Calculated properties

Ge2TeI2 (space group R-3m) (carriers: both) was studied in HSE, where its minimum vertical separation between the two lowest conduction bands near the CBM (HSE06) equals 0.22 eV, its smallest vertical energy difference, up to 5 eV, between the electron band and the next band near the conduction band edge in HSE06 equals 0.22 eV, its minimum effective mass of holes over all directions at the HSE06 level equals 0.36 m₀, its m_h* in the heaviest direction (HSE06) equals 1.63 m₀, its HSE06 hole DOS mass equals 0.52 m₀ and its assured hole DOS mass m_dh calculated with the HSE06 hybrid functional equals 0.52 m₀.